Simulation summary

At the HSE06 level, the sodium cadmium gold telluride NaCdAuTe$_{2}$ (space group Pccm, #49) shows a computed minimum direct band gap of 1.93 eV, a computed E$_{gap}$ with SO coupling of 1.53 eV and a computed min. direct gap (incl. SOC) of 1.76 eV.

According to HSE06, Sr$_{3}$GeO$_{5}$ (space group I4cm, #108) has a computed minimum direct band gap of 4.45 eV and a computed E$_{gap}$ with SO coupling of 4.45 eV.

According to HSE06, Na3V(CO3)(PO4) (space group P21/m) has a computed minimum direct band gap of 3.22 eV.

According to HSE06, Rb2CeSb2O6 (space group C2/m) has a computed minimum direct band gap of 3.29 eV, a computed E$_{gap}$ with SO coupling of 3.16 eV and a computed min. direct gap (incl. SOC) of 3.16 eV.